Calculated properties

La₂ZnSi (space group P2₁/m, monoclinic), (010) surface, thickness t = 8.2 Å / GGA-PBEsol / theoretical energy band gap: 0.00 eV
GeHfO₃ (space group R3m, rhombohedral), (11-20) surface, thickness t = 5.8 Å / sX-LDA / theoretical energy band gap: 4.09 eV
Ta₂SnO₆ (space group C2/m, monoclinic), (110) surface, thickness t = 3.5 Å / r²SCAN (remark: doubtful: the cell's symmetry or starting geometry may have kept it from a lower structure) / theoretical energy band gap: 2.76 eV
Pd4Co3CuO8 (space group R-3m) / HSE / theoretical energy band gap: 0.00 eV